At the r²SCAN level, the recoil ejection of Cu from the surface of initially adsorbate-free Cu(111) slab with O added at an areal density of 6.1 nm⁻² (kick along the outward normal to the Cu atom, which has 9 Cu-Cu and 1 Cu-O bonds to the surface and lies 1.13 Å below the highest atom, 0.66 nm² cell at 0 K) (remark: this method missed its lab check on differences between elements' cohesive energies) shows an unrelaxed removal energy of neutral Cu (all atoms fixed) of 5.14 eV. According to RPBE on r2SCAN geometries, the recoil ejection of SiF2 from the surface of reconstructed amorphous Si3N4 with NH2 and NH, plus 6.9 HF per nm² (kick along the outward normal to the group SiF2 as a whole, which has 2 Si-N bonds to the surface and whose Si lies 3.41 Å below the highest atom, 1.16 nm² cell at 0 K) (remark: not checked against measurements; a learned potential made the glass) has a ΔE for removal of neutral SiF2 to infinity (all atoms frozen) of 7.20 eV. According to r²SCAN, the recoil ejection of ZnCl from the surface of HCl-modified a-InGaZnO4 (6.0 HCl per nm² added to the bare surface) (kick along the outward normal to the group ZnCl as a whole, which has 1 Zn-O and 2 Zn-Cl bonds to the surface and whose Zn lies 1.76 Å below the highest atom, 1.16 nm² cell at 0 K) (remark: not checked against measurements; a learned potential made the glass) has a ΔE for removal of neutral ZnCl to infinity (all atoms frozen) of 6.23 eV. At the HSE06 on r2SCAN geometries level, the recoil ejection of OH from the surface of HBr-modified a-HfO2 (0.8 HBr per nm² added to the bare surface) (kick along the outward normal to the group OH as a whole, which has 2 O-Hf bonds to the surface and whose O lies 1.17 Å below the highest atom, 1.19 nm² cell at 0 K) (remark: not checked against measurements; a learned potential made the glass) shows a ΔE for removal of neutral OH to infinity (all atoms frozen) of 6.41 eV. According to r2SCAN+rVV10 on r2SCAN geometries, the recoil ejection of Al from the surface of AlN (10-10) bearing one F on every topmost Al atom and one H on every topmost N atom (kick along the outward normal to the Al atom, which has 4 Al-N bonds to the surface and lies 2.45 Å below the highest atom, 0.93 nm² cell at 0 K) (remark: not checked against measurements) has an unrelaxed removal energy of neutral Al (all atoms fixed) of 14.18 eV. According to RPBE on r2SCAN geometries, the recoil ejection of H from the surface of Si(111)–H (one H per top Si atom) modified by 3.5 nm⁻² of added H (kick along the outward normal to the H atom, which has 1 H-Si bond to the surface and is outermost, 1.15 nm² cell at 0 K) (remark: the same calculation in r2SCAN missed its lab check on differences between elements' cohesive energies) has an unrelaxed removal energy of neutral H (all atoms fixed) of 3.48 eV.